First-principles data

compound  symmetry  system  theory  remark  result
Bi2O2Se  I4/mmm  (1 0 1) face, anti-ThCr2Si2-type structure, 18.6 Å slab, relaxed in the 1×1 cell, cut between atomic planes 1.10 Å apart, with Bi outermost on both sides  r2SCAN  may be a surface state  energy to raise an electron from the highest filled state to the vacuum level 4.56 eV
Si  Fd-3m  (111) cleavage through a layer of substitutional Ge on Si sites, 3.9 Ge atoms/nm² (1 per 2 primitive surface cells), charge-neutral supercell, cleaved between atomic layers 2.36 Å apart, Ge on the relaxed cleavage surface  r2SCAN  may depend on the slab's thickness; may be a surface state  ionisation potential of the surface with Ge (vacuum level minus highest occupied level) 5.06 eV
PbSe  Fm-3m  (1 1 1) face, 17.8 Å thick slab, stepped cut, 4.37 × 7.57 Å surface cell  r2SCAN  may depend on the slab's thickness; may be a surface state  energy to raise an electron from the highest filled state to the vacuum level 4.13 eV